First-principles data

r²SCAN+rVV10 gives the reaction O-H* + HfCp(NMe2)3 → O-Hf(C5H5)(NMe2)2* + HNMe2 (HfCp(NMe2)3 = (cyclopentadienyl)tris(dimethylamido)hafnium) on rutile SnO2(110) with 4.7 nm⁻² terminal OH and 4.7 nm⁻² bridging OH (A = 1.29 nm² per cell) (remark: not checked against measurements; sensitive to the slab's thickness) a reaction energy from the separated reactants to the adsorbed products of -1.49 eV, an E(separated products) − E(separated reactants) of -1.07 eV, a ΔEr for non-interacting reactants going to non-interacting products, with the surface annealed of -1.19 eV and a gaseous product desorption energy of 0.42 eV.
rev-vdW-DF2//r²SCAN+rVV10 predicts that the reaction C10H23OSi* + H2 → C10H24OSi + H* at a full inhibitor layer of (dimethylamino)dimethyl(octyl)silane (bound by SiMe2(nOct)(NMe2) + H* → SiC10H23* + C2H7N; 2.7 per nm²) on non-crystalline Al2O3 with 7.2 surface OH groups per square nanometer (A = 1.11 nm² per cell) (remark: r2SCAN+rVV10 missed its lab check on layers' densities and losses; one patch of a glass that a learned potential made; the slab has a lower form) has a reaction energy from the separated reactants to the adsorbed products of 1.54 eV, an E(separated products) − E(separated reactants) of 2.35 eV and a gaseous product desorption energy of 0.80 eV.
r²SCAN+rVV10 predicts that the reaction CoCp(CO)2 → Co(C5H5)(CO)* + CO* (CoCp(CO)2 = dicarbonyl(cyclopentadienyl)cobalt) at a full inhibitor layer of acetylacetone (enol) (bound by Hacac → C5H7O2* + ½ H2; 2.7 per nm²) on clean Co(0001) surface (A = 1.47 nm² per cell) (remark: not checked against measurements; the inhibitors move aside, over an unknown barrier) has a reaction energy from the separated reactants to the adsorbed products of -0.84 eV.
optB88-vdW//r²SCAN+rVV10 predicts that the reaction butanal → C4H7O* + H* (by C-H scission, on the surface's metal atoms) on distorted cubic TaN(100), bare (A = 1.54 nm² per cell) (remark: not checked against measurements; a structure isn't fully relaxed; its electronic state is in doubt; the ideal slab's distortion is peculiar to this cell) has a reaction energy from the separated reactants to the adsorbed products of -2.15 eV.
rev-vdW-DF2//r²SCAN+rVV10 predicts that the reaction O-H* + HfCp(OMe)3 → O-Hf(C5H5)(OMe)2* + MeOH (HfCp(OMe)3 = (cyclopentadienyl)trimethoxohafnium) at a full inhibitor layer of butanethiol (bound by BuSH + OH* → C4H9S* + H2O; 3.3 per nm²) on amorphous HfO2 with 6.7 OH per nm² (1.19 nm² cell) (remark: not checked against measurements; a surface atom is drawn up, over an unknown barrier; one patch of a glass that a learned potential made) has a reaction energy from the separated reactants to the adsorbed products of 0.23 eV and an E(separated products) − E(separated reactants) of 0.78 eV.
optB88-vdW//r²SCAN+rVV10 predicts that the reaction [C7H8N]* + Ru(tmm)(CO)3 → [C7H8N]Ru(tmm)(CO)2* + CO (Ru(tmm)(CO)3 = tricarbonyl(trimethylenemethane)ruthenium) at a full inhibitor layer of p-toluidine (bound by toluidine → C7H8N* + ½ H2; 1.9 per nm²) on clean Ru(0001) surface (A = 1.57 nm² per cell) (remark: not checked against measurements) has a reaction energy from the separated reactants to the adsorbed products of 0.25 eV and an E(separated products) − E(separated reactants) of 0.51 eV.
optB88-vdW//r²SCAN+rVV10 gives the reaction C8H11O2Si* + H2 → C8H12O2Si + H* at a full inhibitor layer of trimethoxy(phenyl)silane (bound by SiPh(OMe)3 → SiC8H11O2* + CH3O*; 1.1 per nm²) on bare TiN(100) (1.78 nm² cell) (remark: r2SCAN+rVV10 missed its lab check on layers' densities and losses; other bonds change too) an E(separated products) − E(separated reactants) of 2.47 eV.
optB88-vdW//r²SCAN+rVV10 predicts that the reaction O-H* + Ru(tmm)(CO)3 → O-Ru(CO)3(tmm·H)* (Ru(tmm)(CO)3 = tricarbonyl(trimethylenemethane)ruthenium) at a full inhibitor layer of bis(dimethylamino)dimethylsilane (bound by SiMe2(NMe2)2 + H* → SiC4H12N* + C2H7N; 2.0 per nm²), less one molecule per cell, on amorphous MoO3 with 4.1 OH per nm² (a model of molybdenum's native oxide) (1.46 nm² cell) (remark: not checked against measurements; one patch of a glass that a learned potential made) has a reaction energy from the separated reactants to the adsorbed products of -1.58 eV.